DFT results

2H-MoS2 [P63/mmc, #194], O-Ta pair (O_S–Ta_Mo), 2H, expt. lattice, -1 charge state; r2SCAN; S Bader charge averaged over 2 atoms located 4.0 Å from the center of the defect: -0.65 e; Mo Bader charge averaged over 2 atoms located 4.1 Å from the center of the defect: 1.23 e
AlN(0001) with a 3:4 ratio of adsorbed F to top-layer Al, S atom (bonded to 2 H, and to Al of the surface; donating 2 H bonds to F) of intact adsorbed H2S, surface coverage 1.00 nm⁻²; r2SCAN on r2SCAN+rVV10 geometries (remark: the slab has an unscreened polarization field; a bond of the surface opens); initial-state Bader charge of S (no core hole): -0.23 e; final-state Bader charge of S, including the core-hole charge: -0.21 e; adsorbate Bader electron gain in the core-hole state (overstates charge transfer): 0.22
wurtzite ZnO(10-10) hydroxylated to 3.0 terminal and 3.0 bridging OH plus 3.0 adsorbed H2O per nm², S atom (in C2H5S; bonded to C, and to Zn of the surface; accepting 2 H bonds from O) of reacted EtSH (split into C2H5S (on Zn) and H2O (with OH from the slab, with no bond to the surface)), surface coverage 0.75 nm⁻²; r2SCAN on r2SCAN+rVV10 geometries (remark: other products may be lower); initial-state Bader charge of S (no core hole): -0.55 e; final-state Bader charge of S, including the core-hole charge: -0.32 e; adsorbate Bader electron gain in the core-hole state (overstates charge transfer): 0.35
cubic ZnS, S vacancy (V_S), charge 0, atom: S with 4 Zn at 2.26 to 2.36 Å, 3.8 Å from the defect; r2SCAN (remark: the vacancy's electrons may be shared out unevenly); ground-state partial charge on sulfur from Bader analysis: -0.93 e; Δq_Bader(S) relative to the pristine bulk: 0.01 e
Ru(0001), with a quarter layer of O in hcp hollows (2×2), S atom (bonded to 3 Ru of the surface) of adsorbed atomic S, coverage 0.99 per nm²; r2SCAN on r2SCAN+rVV10 geometries; initial-state Bader charge of S (no core hole): -0.35 e; final-state Bader charge of S, including the core-hole charge: -0.36 e; adsorbate Bader electron gain in the core-hole state (overstates charge transfer): 1.01
4H-SiC [P63mc, #186], Ga-S pair (Ga_Si–S_C), 4H polytype, charge +1, on the Si site with 4 C at 1.89 to 1.90 Å and the C site with 4 Si at 1.89 Å, atom: S with 3 Si at 2.15 to 2.17 Å and 1 Ga at 2.27 Å, part of the defect; r2SCAN; ground-state partial charge on sulfur from Bader analysis: -1.51 e
α-quartz SiO2 [P3221, #154], Hf-S pair (Hf_Si–S_O), charge 0, atom: S with 1 Si at 2.05 Å and 1 Hf at 2.37 Å, part of the defect; r2SCAN; ground-state partial charge on sulfur from Bader analysis: -1.23 e